Simulation summary

B3LYP-D4/C-PCM gives the third transition state in the aqueous oxidation of the Al-As bond of Al(OH)2(H2O)-AsH2 (a cluster model of AlAs) by H2O2 (3 further explicit waters, etchant at 1 mol/L, multistep oxidation; at this point: As-O forms, Al-As breaks, O-O breaks and H transfer) an Al–As(leaving group) distance of 2.610 angstrom and an unsigned wavenumber of the imaginary mode of 476 cm⁻¹.